Calculated properties

Na2AlH5 (P4/mmm), +3.6% biaxial strain parallel to (110), zero out-of-plane strain / LDA / onset of strong absorption (10 per μm): 4.397 eV / reflectance at 589 nm: 10.52 % / refractive index at 589 nm: 1.960 / extinction coefficient at 589 nm: 0.002 / refractive index at 193 nm: 2.091 / extinction coefficient at 193 nm: 1.809
InLaGe2O7 (C2/m) / PBEsol / onset of strong absorption (10 per μm): 4.213 eV / reflectance at 589 nm: 11.89 % / refractive index at 589 nm: 2.053 / extinction coefficient at 589 nm: 0.000 / refractive index at 193 nm: 2.265 / extinction coefficient at 193 nm: 0.834
Cd4Hf3SnO12 (P-1), under uniaxial strain of +3% in the [001] direction, other dimensions fixed / r2SCAN / onset of strong absorption (10 per μm): 4.014 eV / reflectance at 589 nm: 13.95 % / refractive index at 589 nm: 2.192 / extinction coefficient at 589 nm: 0.000 / refractive index at 193 nm: 2.495 / extinction coefficient at 193 nm: 1.128
bismuth niobate (BiNbO4) (C2/c) / TASK / onset of strong absorption (10 per μm): 3.669 eV / reflectance at 589 nm: 17.21 % / refractive index at 589 nm: 2.418 / extinction coefficient at 589 nm: 0.000 / refractive index at 193 nm: 2.450 / extinction coefficient at 193 nm: 1.131
CaAgSb (Pnma), biaxially strained by +0.5% in the (001) plane / r2SCAN / onset of strong absorption (10 per μm): 1.593 eV / reflectance at 589 nm: 45.07 % / refractive index at 589 nm: 4.565 / extinction coefficient at 589 nm: 1.508 / refractive index at 193 nm: 1.335 / extinction coefficient at 193 nm: 1.674
AgRbK2Cl4 (P2/m) / HSE06 / onset of strong absorption (10 per μm): 6.302 eV / reflectance at 589 nm: 5.296 % / refractive index at 589 nm: 1.598 / extinction coefficient at 589 nm: 0.000 / refractive index at 193 nm: 1.931 / extinction coefficient at 193 nm: 0.194
NaGaTe2 (P-4m2) / B1WC / onset of strong absorption (10 per μm): 3.021 eV / reflectance at 589 nm: 20.83 % / refractive index at 589 nm: 2.659 / extinction coefficient at 589 nm: 0.219 / refractive index at 193 nm: 2.024 / extinction coefficient at 193 nm: 1.944
InGaCl6 (C2) / DD-r²SCANH / onset of strong absorption (10 per μm): 7.062 eV / reflectance at 589 nm: 7.603 % / refractive index at 589 nm: 1.761 / extinction coefficient at 589 nm: 0.000 / refractive index at 193 nm: 2.072 / extinction coefficient at 193 nm: 0.000
Zn3Pb5Se4Te4 (Cm), in the Zn3Hg5Se4Te4 lattice / HSE06 / onset of strong absorption (10 per μm): 1.467 eV / reflectance at 589 nm: 39.04 % / refractive index at 589 nm: 4.038 / extinction coefficient at 589 nm: 1.055 / refractive index at 193 nm: 1.360 / extinction coefficient at 193 nm: 2.051
Ir8Te5S7 (P1) / r2SCAN / onset of strong absorption (10 per μm): 1.119 eV / reflectance at 589 nm: 49.32 % / refractive index at 589 nm: 4.461 / extinction coefficient at 589 nm: 2.321 / refractive index at 193 nm: 1.828 / extinction coefficient at 193 nm: 2.145
MgCdTe2 (Amm2) / r2SCAN / onset of strong absorption (10 per μm): 2.883 eV / reflectance at 589 nm: 23.20 % / refractive index at 589 nm: 2.851 / extinction coefficient at 589 nm: 0.135 / refractive index at 193 nm: 1.687 / extinction coefficient at 193 nm: 2.501
MgK2SiTeSe3 (Cm), in the MgTl2SiTeSe3 lattice / PBEsol / onset of strong absorption (10 per μm): 3.074 eV / reflectance at 589 nm: 21.64 % / refractive index at 589 nm: 2.739 / extinction coefficient at 589 nm: 0.000 / refractive index at 193 nm: 2.036 / extinction coefficient at 193 nm: 2.121